At the r²SCAN+rVV10 level, Nb₅Te₄ (niobium telluride) (space group No. 87) shows a ħω_p (largest principal component) of 3.27 eV and a plasma frequency anisotropy (ωp,max − ωp,min) of 0.75 eV.
At the r²SCAN+rVV10 level, TiMoBC (space group No. 63) shows a ħω_p (largest principal component) of 4.84 eV and a plasma frequency anisotropy (ωp,max − ωp,min) of 0.80 eV.
According to r²SCAN+rVV10, Ti₄Ag₇Ga₅ intermetallic (space group No. 123) has a ħω_p (largest principal component) of 5.10 eV and a plasma frequency anisotropy (ωp,max − ωp,min) of 1.68 eV.
At the r²SCAN+rVV10 level, NdPt3Be2 (space group P6/mmm) shows a ħω_p (largest principal component) of 7.56 eV and a plasma frequency anisotropy (ωp,max − ωp,min) of 3.53 eV.
At the r²SCAN+rVV10 level, diniobium carbide (space group No. 164) shows a ħω_p (largest principal component) of 3.29 eV and a plasma frequency anisotropy (ωp,max − ωp,min) of 0.27 eV.
At the r²SCAN+rVV10 level, CsPd₅BiS₂ (cesium palladium bismuth sulfide) (space group No. 107) shows a ħω_p (largest principal component) of 3.50 eV and a plasma frequency anisotropy (ωp,max − ωp,min) of 2.83 eV.
At the r²SCAN+rVV10 level, Ti₈In₄BN₃ (space group No. 164) shows a ħω_p (largest principal component) of 3.00 eV and a plasma frequency anisotropy (ωp,max − ωp,min) of 0.89 eV.
According to r²SCAN+rVV10, 6R-tantalum disulfide has a ħω_p (largest principal component) of 4.22 eV and a plasma frequency anisotropy (ωp,max − ωp,min) of 3.69 eV.
According to r²SCAN+rVV10, Lu2Ir2Ga (space group Immm) has a ħω_p (largest principal component) of 5.42 eV and a plasma frequency anisotropy (ωp,max − ωp,min) of 2.45 eV.
According to r²SCAN+rVV10, Cu₃Ga₄Al intermetallic (space group No. 123) has a ħω_p (largest principal component) of 7.61 eV and a plasma frequency anisotropy (ωp,max − ωp,min) of 1.55 eV.
At the r²SCAN+rVV10 level, Cu₂Al₃ intermetallic (space group No. 164) shows a ħω_p (largest principal component) of 6.42 eV and a plasma frequency anisotropy (ωp,max − ωp,min) of 0.63 eV.
At the r²SCAN+rVV10 level, CoAl3Te (space group P4/nmm) shows a ħω_p (largest principal component) of 4.09 eV and a plasma frequency anisotropy (ωp,max − ωp,min) of 2.74 eV.
At the r²SCAN+rVV10 level, LuHf₅CoTe₂ (lutetium hafnium cobalt telluride) (space group No. 38) shows a ħω_p (largest principal component) of 5.37 eV and a plasma frequency anisotropy (ωp,max − ωp,min) of 4.23 eV.
According to r²SCAN+rVV10, KZnSn (space group P63/mmc) has a ħω_p (largest principal component) of 4.68 eV and a plasma frequency anisotropy (ωp,max − ωp,min) of 2.79 eV.
At the r²SCAN+rVV10 level, copper ditelluride (space group No. 164) shows a ħω_p (largest principal component) of 8.45 eV and an average in-plane plasma frequency of 6.93 eV.
At the r²SCAN+rVV10 level, CaCu₄Al₈ intermetallic (space group No. 139) shows a ħω_p (largest principal component) of 4.53 eV and a plasma frequency anisotropy (ωp,max − ωp,min) of 0.08 eV.